Simulation summary

| crystal | space group | case | functional | remark | result |
|---|---|---|---|---|---|
| Nb$_{3}$Sb$_{2}$Te$_{5}$ | I$\bar{4}$3m, No. 217 | - | r2SCAN | signs depend on the cell's orientation | ionic part of the EO coefficient r$_{41}$ 0.12 pm/V |
| Ni-Pd-Zn compound Ni$_{2}$Pd$_{9}$Zn | P4/mmm, No. 123 | - | r2SCAN | - | site-projected magnetic moment of Ni 1.15 μB |
| Co-Ni compound CoNi$_{2}$ | C2/m, No. 12 | - | r2SCAN + spin-orbit coupling | - | magnetic anisotropy constant K 0.17 MJ/m³; magnetocrystalline anisotropy energy 0.011 meV per magnetic atom; magnetic anisotropy field H$_{K}$ 0.34 T; κ (magnetic hardness) 0.37; upper bound on (BH)_max 238 kJ/m³ |
| Ir-In-Ga compound Ir$_{2}$InGa$_{2}$ | P4/mbm, No. 127 | 193Ir Mössbauer effect | r2SCAN | - | ΔE$_{Q}$(Ir) -2.03 mm/s; zz component of the Ir electric-field-gradient tensor in its principal axis system -11.8 ×10²¹ V/m²; quadrupole asymmetry parameter for iridium 0.84 |
| tetragonal CuBSe$_{2}$(110) with a tetragonal NbAs(001) overlayer | - | - | r2SCAN+rVV10 | - | interface dipole potential step ΔV -0.05 eV |
| hexagonal Ge2Sb2Te5 | P-3m1 | - | HSE06 + spin-orbit coupling | - | intrinsic conductivity per unit relaxation time (σ/τ) at T = 900 K 1.3 ×10¹⁸ per Ω m s |
| Sr2RhIr3Sb4 | P-4m2 | - | r2SCAN | - | zz component of the Rh electric-field-gradient tensor in its principal axis system -1.79 ×10²¹ V/m² |
| glassy Si$_{0.72}$La$_{0.28}$O$_{1.86}$ | - | - | r2SCAN+U with HSE06's shift | a learned potential made the glass | calculated Tauc band gap 6.646 eV; index of refraction (n) for 633 nm light 1.662 |